Calculations on an O atom (bonded to 2 In and 1 Ga; to 2 In, 1 Ga and 1 Zn without the defect; 2.88 Å from the defect) at interstitial H (charge -1; as a hydroxyl; nearest metals Ga at 2.5 Å, Ga at 2.5 Å, Ga at 2.7 Å, Ga at 2.9 Å and Zn at 2.9 Å) in amorphous phase of In-Ga-Zn-O with 1:4:1 cation stoichiometry with r²SCAN (remark: such values missed their lab check; a learned potential made the glass; metals trap two of the electrons, and in HSE06 such forms are almost never as stable as charge +1; includes a lasting rearrangement of the glass) yield a quadrupole coupling C_Q of ¹⁷O of 4.91 MHz and a field-gradient asymmetry η of 0.34.